PBEsol predicts that a single Ru adatom on Ag-substituted Cu(111) (Ag in 1/4 of the top layer) (remark: not checked against measurements; the added element's arrangement is assumed) has an Ed (hopping, easiest direction) of 0.574 eV and an activation energy for adatom exchange with a surface atom of 0.857 eV.
RPBE predicts that an individual Mo adatom on Co(0001) at +3% (tensile) in-plane biaxial strain (remark: not checked against measurements; functionals disagree on its spin) has an Ed (hopping, easiest direction) of 0.319 eV.
r2SCAN+rVV10 predicts that a single Cu adatom on Ti-substituted Ta(110) (Ti in 1/4 of the top layer) (remark: not checked against measurements; the slab's magnetism may be an artefact; the added element's arrangement is assumed) has an Ed (hopping, easiest direction) of 0.393 eV.
RPBE predicts that one Pt atom adsorbed on the (0001) face of Ru whose fcc hollows are saturated with H (remark: the same calculation in r2SCAN+rVV10 missed its lab check on barriers; the adatom is metastable, as it's lower once it enters or rearranges the surface) has an Ed (hopping, easiest direction) of 0.009 eV.
rev-vdW-DF2 predicts that an individual ruthenium adatom on the surface of monolayer 1T-HfS₂ (remark: the same calculation in r2SCAN+rVV10 missed its lab check on barriers) has an Ed (hopping, easiest direction) of 1.354 eV.
RPBE predicts that a W self-adatom on W(110) with 25 at.% Pd in the outermost layer (remark: not checked against measurements; the added element's arrangement is assumed) has an Ed (hopping, easiest direction) of 1.501 eV and an activation energy for adatom exchange with a surface atom of 0.840 eV.
PBEsol predicts that one ruthenium adatom on a 1×1 commensurate iridium overlayer two atomic layers thick on Rh(111) (remark: not checked against measurements; functionals disagree on its spin; the added element's arrangement is assumed) has an Ed (hopping, easiest direction) of 0.293 eV.
PBEsol gives a lone Al adatom on Al(111) strained biaxially by +1.5% (remark: not checked against measurements) an Ed (hopping, easiest direction) of 0.039 eV.
r2SCAN+rVV10 predicts that an isolated Au adatom on clean β-Mo₂N(001) (remark: this method missed its lab check on barriers; the slab's magnetism may be an artefact) has an Ed (hopping, easiest direction) of 0.901 eV and an adatom migration barrier for hopping in the second most favourable direction of 0.973 eV.
HSE06//r2SCAN+rVV10 predicts that a single Mo adatom on Si(111), with one F on each top Si atom (remark: the same calculation in r2SCAN+rVV10 missed its lab check on barriers; the adatom is metastable, as it's lower once it enters or rearranges the surface; it may sink or react before it hops; functionals disagree on its spin; an idealized termination) has an Ed (hopping, easiest direction) of 1.252 eV.
r2SCAN+rVV10 gives a single Ru adatom on Ag-substituted Mo(110) (Ag in 1/4 of the top layer) (remark: not checked against measurements; the adatom is metastable, as it's lower once it enters or rearranges the surface; the added element's arrangement is assumed) an Ed (hopping, easiest direction) of 1.794 eV and an activation energy for adatom exchange with a surface atom of 1.403 eV.
PBEsol gives an individual Ru atom on the (100) surface of Nb (remark: the same calculation in r2SCAN+rVV10 missed its lab check on barriers) an Ed (hopping, easiest direction) of 1.449 eV and an activation energy for adatom exchange with a surface atom of 1.677 eV.
r2SCAN+rVV10 predicts that Cu/Ir(111) (single Cu adatom, 0.25 ML Cl) (remark: not checked against measurements; the adatom is metastable, as it's lower once it enters or rearranges the surface; it may sink or react before it hops; it has partly or wholly broken a bond of the surface; the slab's magnetism may be an artefact; the added element's arrangement is assumed) has an Ed (hopping, easiest direction) of 0.518 eV.
RPBE gives an isolated Rh adatom on the bare RuAl(110) surface (remark: the same calculation in r2SCAN+rVV10 missed its lab check on barriers) an Ed (hopping, easiest direction) of 0.455 eV.
PBEsol predicts that a single Cu adatom on diamond(111), with one H on each top C atom (remark: the same calculation in r2SCAN+rVV10 missed its lab check on barriers; a lower site between the capping atoms may have been missed) has an Ed (hopping, easiest direction) of 0.012 eV.